Simulation summary

MgMoAu$_{2}$ [P4/mmm]
functional: DFT (r2SCAN)
basal-plane ρλ: 8.250 10⁻¹⁶ Ω m²
out-of-plane (c-axis) ρλ product: 17.51 10⁻¹⁶ Ω m²

BaCuIn [P-6m2]
functional: DFT (r2SCAN)
basal-plane ρλ: 16.53 10⁻¹⁶ Ω m²
out-of-plane (c-axis) ρλ product: 12.84 10⁻¹⁶ Ω m²

SrMgCuZn [R3m]
functional: DFT (r2SCAN)
basal-plane ρλ: 11.50 10⁻¹⁶ Ω m²
out-of-plane (c-axis) ρλ product: 19.78 10⁻¹⁶ Ω m²

Pt$_{3}$Zn [P$\bar{6}$m2]
functional: DFT (r2SCAN)
basal-plane ρλ: 5.641 10⁻¹⁶ Ω m²
out-of-plane (c-axis) ρλ product: 10.63 10⁻¹⁶ Ω m²